Calculated properties

compound & case & method & remark & activation barrier from the adsorbed state [eV] \\
\hline
Si(110) covered by a monolayer of hydrogen (one atom bound to each uppermost Si) & reaction Si-H* + Hf(NEtMe)4 → Si-Hf(NEtMe)3* + HNEtMe (Hf(NEtMe)4 = tetrakis(ethylmethylamido)hafnium), 1.25 nm² cell & r²SCAN+rVV10 & this method missed its lab check on barriers; a higher saddle may lie on the way; crowded by its periodic images & 0.72 \\